First-principles data

crystal  system  theory  remark  reaction energy per additional molecule as coverage goes from 3.49 to 5.23 nm⁻² (negative if favourable) [eV]
clean rutile TiO₂(110)  ordered monolayer of the carboxylic acid C13H10O2 (R-COOH → RCOO* + H*, R = biphenyl-4-yl, H* on a surface anion)  r²SCAN+rVV10 on rev-vdW-DF2 geometries  not checked against measurements; sensitive to the slab's thickness; a small difference, which magnifies errors; at one density or more, not every molecule is bonded to the surface; at one density or more, protons moved, so the layer isn't quite the equation's product  -1.9